{"formula": "CsCl-type FeRh", "xc": "DFT (PBE)", "bulk modulus [GPa]": 199}